Calculated properties

* nitrogen vacancy with an added fluorine atom near the interface of Al2O3 deposited on Al0.25Ga0.75N(0001), 4.0 Å from the Al2O3/Ga-face Al0.25Ga0.75N(0001) interface (interface 1), on the Al0.25Ga0.75N side: DFT-r2SCAN (remark: one site in one model; not checked against measurements) E_bind(F) referenced to F interstitial 5.1 Å deep in Al0.25Ga0.75N, E_F at valence-band maximum of Al0.25Ga0.75N, positive for binding 7.45 eV, E_bind(F) w.r.t. F_i 5.1 Å into Al0.25Ga0.75N, positive if bound, E_F = E_midgap of Al0.25Ga0.75N 4.64 eV, E_b (positive = bound) vs. F_i at 5.1 Å depth in Al0.25Ga0.75N, E_F = E_CBM of Al0.25Ga0.75N 3.48 eV